compound & case & method & remark & result \\
\hline
non-crystalline Si3N4 with surface concentrations [NH2] = 4.3 nm⁻² and [NH] = 4.3 nm⁻² & etch step (*N)SiF3 + HF(g) → *NH + SiF4(g) (HF breaking the last Si-N back bond, with a neighbouring group of the surface as the proton's relay; once the site has reacted with 2 HF; the site also has a dative bond to *NH2), attack on the 1.73 Å bond of Si, initially 1.61, 1.61 and 1.63 Å from its three F neighbours and 1.73 and 2.15 Å from its two N neighbours, 1.16 nm² slab cell & RPBE//r2SCAN+rVV10 & not checked against measurements; one patch of a glass that a learned potential made; one site of one small amorphous model; the surface is metastable, as it has a lower form & adsorption energy of the pre-reaction complex (negative if exothermic) -0.53 eV \\
fluorinated (0001)-oriented alpha-phase Al2O3, fluorine areal density 15.3×10¹⁴ cm⁻² & ligand transfer F* + Ga(NMe2)3 → NMe2* + GaF(NMe2)2, which hands NMe2 to a top Al atom (originally bonded to 3 O and 3 F), 1.37 nm² surface cell & rev-vdW-DF2//r2SCAN+rVV10 & not checked against measurements & adsorption energy of the unreacted molecule (negative = exothermic) -0.54 eV; energy change of reaction at infinite separation of reactants and products, using the lowest-energy form of the surface found 1.28 eV \\
ScF3(100) at its fivefold site & ligand transfer F* + BCl3 → Cl* + BFCl2, which hands Cl to a top Sc atom (originally bonded to 5 F; already with 2 Cl in place of as many F), 1.62 nm² cell & RPBE//r2SCAN+rVV10 & not checked against measurements & adsorption energy of the unreacted molecule (negative = exothermic) -0.14 eV \\
4H-SiC(0001) with one hydrogen atom on every top Si atom & reaction Si-H* + AlMe3 → Si-AlMe2* + CH4 (ligand exchange on a hydrogen-ended surface), 0.98 nm² supercell & HSE06-D3(BJ)//r2SCAN+rVV10 with a CCSD(T) cluster correction & not checked against measurements; on the hexagonally stacked one of this polytype's two terraces & energy of adsorption of the unreacted species (exothermic taken as negative) -0.48 eV; net energy change from isolated reactants to isolated products -0.40 eV; energy of the adsorbed products relative to the separated reactants, prior to desorption -0.56 eV; energy required to desorb the gaseous product 0.16 eV \\
fluorinated bixbyite In2O3(111), with 10.1 F per nm² & etch step *InF4 + HCl(g) → *InF4-Cl + H (on 1 F) (HCl splitting its H-Cl bond), 1.78 nm² cell & HSE06-D3(BJ)//r2SCAN+rVV10 & not checked against measurements; the surface has many forms, and lower ones may exist & adsorption energy of the pre-reaction complex (negative if exothermic) -0.39 eV \\
NH2/H-terminated AlN(10-10) (one NH2 per surface Al, one H per surface N) & reaction N-AlH2(NEtMe2)* + NH3 → N-AlH(NH2)(NEtMe2)* + H2 (co-reactant's ligand exchange; following N-H* + AlH3(NEtMe2) → N-AlH2(NEtMe2)* + H2; the grafted Al is bonded to one N and two NH2 of the surface), 0.93 nm² supercell & RPBE//r2SCAN+rVV10 & not checked against measurements; a ligand had already left the adsorbed group, unlike in the equation; the reference surface relaxed to a lower form; the starting fragment isn't quite the equation's & energy of adsorption of the unreacted species (exothermic taken as negative) 0.34 eV; net energy change from isolated reactants to isolated products -0.33 eV; net energy change from isolated reactants to isolated products at the most favorable site examined -0.26 eV; energy of the adsorbed products relative to the separated reactants, prior to desorption -0.28 eV; energy required to desorb the gaseous product -0.05 eV \\
α-cristobalite SiO2(101) with 4.9 Q3 silanols per nm² & etch step F2(g) → F (near the surface, with no covalent bond to it) + F (on the site's own Si), with none of the surface's bonds parted, where F isn't free, but shares its unpaired electron with O, 2.1 Å away (the first reaction of F2 near the Si-O back bond of (*O)3SiF), 1.63 nm² surface cell & rev-vdW-DF2//r2SCAN+rVV10 & not checked against measurements & adsorption energy of the unreacted molecule (negative = exothermic) -0.22 eV \\
H/Si(100)-(2×1) with H-Si-Si-H dimers & etch step (*Si)2(*SiH)Si• + SF4(g) → (*Si)2(*SiH)SiF + SF3(g) (the dangling bond taking F from SF4), 1.18 nm² surface cell & HSE06-D3(BJ)//r2SCAN+rVV10 & not checked against measurements & adsorption energy of the pre-reaction complex (negative if exothermic) -0.47 eV \\
H-terminated Ge(111) (one H per surface Ge atom) & etch step (*Ge)SiH(OH)2 + HF(g) → *GeH + SiHF(OH)2(g) (HF breaking the last Si-Ge back bond), 1.25 nm² surface cell & HSE06-D3(BJ)//r2SCAN+rVV10 with a ωB97M-V cluster correction & not checked against measurements & adsorption energy of the pre-reaction complex (negative if exothermic) -0.43 eV; net energy change from isolated reactants to isolated products -1.21 eV; ΔE (separated reactants → adsorbed products) -1.42 eV; E_des of the gaseous product 0.21 eV \\
hydroxylated monoclinic HfO2(-111) surface bearing 2.3 terminal OH, 2.3 bridging OH and 2.3 H2O per nm² & reaction O-H* + Si2Cl6 → O-Si(SiCl3)Cl2* + HCl (first ligand exchange; SiCl3 = trichlorosilyl), 1.31 nm² supercell & HSE06-D3(BJ)//r2SCAN+rVV10 & not checked against measurements; includes a rearrangement of the surface; other bonds change too & energy of adsorption of the unreacted species (exothermic taken as negative) -1.11 eV \\
bare Cu(100) & reaction NH3 → NH2* + H* (dissociative adsorption), 1.01 nm² cell & r2SCAN+rVV10 & not checked against measurements & precursor-state adsorption energy before reaction (negative = bound) -0.89 eV; E_rxn (product vs. separated reactants) -0.65 eV; energy of the product at the best site found, relative to the separated reactants -0.70 eV \\
F-terminated wurtzite ZnO(10-10) with 11.9 F/nm² & ligand transfer F* + SiF3Cl → Cl* + SiF4, which hands Cl to a top Zn atom (originally bonded to 4 F and 1 O), 1.34 nm² surface cell & HSE06-D3(BJ)//r2SCAN+rVV10 & not checked against measurements; the surface is metastable, as it has a lower form & adsorption energy of the unreacted molecule (negative = exothermic) -0.22 eV; energy change of reaction at infinite separation of reactants and products, using the lowest-energy form of the surface found -1.19 eV \\
amorphous Ta2O5 surface with an OH density of 4.7 nm⁻² & reaction O-AlMe(OiPr)* + H2O → O-Al(OH)(OiPr)* + CH4 (co-reactant's ligand exchange; following O-H* + AlMe2(OiPr) → O-AlMe(OiPr)* + CH4; the grafted Al is bonded to one O and one OH of the surface), 1.27 nm² surface cell & HSE06-D3(BJ)//r2SCAN+rVV10 & not checked against measurements; one patch of a glass that a learned potential made & precursor-state adsorption energy before reaction (negative = bound) -0.75 eV; E(separated products) − E(separated reactants) -1.23 eV; reaction energy for the lowest-energy site found, between separated reactants and separated products -1.32 eV; ΔE_rxn from the separated reactants to the adsorbed products, prior to desorption -1.52 eV; ΔE_des of the gaseous product 0.29 eV \\
β-ZrF4 (100) surface & ligand transfer F* + TiBr4 → Br* + TiFBr3, which hands Br to a top Zr atom (originally bonded to 6 F), 1.54 nm² surface cell & HSE06-D3(BJ)//r2SCAN+rVV10 & not checked against measurements & adsorption energy of the unreacted molecule (negative = exothermic) -0.94 eV; energy of reaction between the separated reactants and the separated products 0.06 eV; ΔE_rxn (separated reactants → adsorbed products, before desorption) -0.83 eV; energy change on desorption of the gaseous product 0.88 eV \\
clean GaAs(110) & reaction GeH4(g) → GeH3* + H* (dissociative adsorption; GeH3 goes to the Ga atom and H to the As atom) at two bonded surface atoms (bare Ga and bare As), 1.35 nm² cell & HSE06-D3(BJ)//r2SCAN+rVV10 & not checked against measurements & precursor-state adsorption energy before reaction (negative = bound) -0.48 eV; E_rxn (product vs. separated reactants) -0.20 eV; energy of the product at the best site found, relative to the separated reactants -0.91 eV \\
a-Si2N2O (1.7 NH2 nm⁻², 3.4 OH nm⁻², 3.4 NH nm⁻²) & etch step (*N)(*O)2SiF + H2O(g) → (*O)2SiF(OH) + *NH (H2O breaking the Si-N back bond), reactive Si (initial bond lengths to F, O, O, N of 1.59, 1.62, 1.62, 1.70 Å), scission of the 1.70 Å bond, 1.18 nm² supercell & rev-vdW-DF2//r2SCAN+rVV10 & not checked against measurements; one patch of a glass that a learned potential made; one site of one small amorphous model; the surface is metastable, as it has a lower form & adsorption energy of the pre-reaction complex (negative if exothermic) -0.80 eV \\